Simulation summary

## TaTiSi4 in Amm2, under biaxial strain of +0.75% in the (001) plane
DFT (PBEsol) results
volume: 14.4 Å³ per atom